Computed values

## Na2MnGeS4 (I-4, tetragonal)
r²SCAN results
heat of formation: -1.0 eV/atom

## Li7Co2O7 (P-31m, trigonal)
r²SCAN results
heat of formation: -1.8 eV/atom

## SrZrCl6 (P-31c, trigonal)
r²SCAN results
heat of formation: -2.4 eV/atom

## CaFeO2Br (P4/nmm, tetragonal)
r²SCAN+rVV10 results
heat of formation: -2.1 eV/atom

## Rb2MgHfO4 (P2/m, monoclinic)
r²SCAN+rVV10 results
heat of formation: -2.7 eV/atom

## TaReO6 (C2/m, monoclinic)
r²SCAN+rVV10 results
heat of formation: -2.2 eV/atom

## Fe2VO4 (vanadium ferrite) (Cmmm, orthorhombic)
r²SCAN+U results
heat of formation: -1.8 eV/atom

## MnCoGa2 (I4/mmm, tetragonal)
r²SCAN results
heat of formation: -0.1 eV/atom

## PdIF (Pca21, orthorhombic)
r²SCAN+rVV10 results
heat of formation: -0.8 eV/atom

## YPtSi2 (Cmcm, orthorhombic)
r²SCAN results
heat of formation: -1.0 eV/atom

## Mn2NiPdAs2 (P4/nmm, tetragonal)
r²SCAN results
heat of formation: -0.4 eV/atom

## Rb3Na2Gd5O10 (P-1, triclinic)
r²SCAN results
heat of formation: -2.8 eV/atom

## Rb2CoF6 (I4/mmm)
r²SCAN results
heat of formation: -2.6 eV/atom

## CsMg2Zn2P3 (P4/mmm, tetragonal)
r²SCAN results
heat of formation: -0.6 eV/atom

## LaBiS3 (Pnma, orthorhombic)
HSE06+D3 results
heat of formation: -1.5 eV/atom

## Sc3NiAl5 (P-62m, hexagonal)
r²SCAN results
heat of formation: -0.6 eV/atom

## CaFeIO6 (P312, trigonal)
r²SCAN results
heat of formation: -1.5 eV/atom

## CsCoBr3 (P63/mmc, hexagonal)
r²SCAN+U+rVV10 results
heat of formation: -1.3 eV/atom

## LuInTeO6 (P321, trigonal)
r²SCANh results
heat of formation: -2.2 eV/atom

## RbNi(SeH)Se (Pnma, orthorhombic)
r²SCAN+rVV10 results
heat of formation: -0.5 eV/atom

## PbIBr (lead bromide iodide) (I4/m, tetragonal)
r²SCAN+rVV10 results
heat of formation: -0.8 eV/atom

## Hf2GeSiO8 (I-4, tetragonal)
r²SCAN results
heat of formation: -3.1 eV/atom

## LaPdAuInSn (P4/nmm, tetragonal)
r²SCAN results
heat of formation: -0.8 eV/atom

## Rb2CuAsSe4 (Fddd, orthorhombic)
r²SCAN+rVV10 results
heat of formation: -0.7 eV/atom

## RhNbO4 (P-421m, tetragonal)
r²SCAN results
heat of formation: -2.1 eV/atom

## PtAs2O6 (P-31m, trigonal)
r²SCAN results
heat of formation: -0.9 eV/atom

## Y3Ni2Al2Si2 (Amm2, orthorhombic)
r²SCAN results
heat of formation: -0.7 eV/atom

## La9Co2N9 (I4/mmm, tetragonal)
r²SCAN results
heat of formation: -1.3 eV/atom

## LiCoBO3 (Cc)
r²SCAN results
heat of formation: -2.1 eV/atom

## Ca2MnGe2 (Cmcm)
GGA-PBE results
heat of formation: -0.5 eV/atom

## Ti2Ni9Sn (R-3m, rhombohedral)
r²SCAN results
heat of formation: -0.3 eV/atom

## Y2Ir3Si5 (Cmc21)
r²SCAN results
heat of formation: -0.9 eV/atom